The reaction [C2H2N3]* + Hf(NMe2)4 → NMe2* + [C2H2N3]Hf(NMe2)3 (Hf(NMe2)4 = tetrakis(dimethylamido)hafnium) at a full inhibitor layer of 1,2,4-triazole (bound by triazole + OH* → C2H2N3* + H2O; 3.4 per nm²) on amorphous SiO2 with 4.1 OH per 100 Å² of surface (surface cell area 1.45 nm², p = 10 Pa) was studied in transition-state theory on ωB97M-V//r2SCAN+rVV10 (remark: not checked against measurements; one patch of a glass that a learned potential made; the slab has a lower form; with estimated vibrations), where its Arrhenius activation energy of desorption of the gaseous product (250 °C) equals 1.05 eV and its log10 of the rate constant of desorption of the gaseous product in s⁻¹ (250 °C) equals 10.2.